| formula | symmetry | system | method | remark | density of states within about 0.2 eV of the Fermi energy [states/eV per atom] |
|---|---|---|---|---|---|
| Al2Ga | #71 | - | rev-vdW-DF2 | - | 0.404 |
| Sn2Ag | #225 | (111)-oriented surface, 11.8 Å film | optB86b-vdW | doubtful | 0.495 |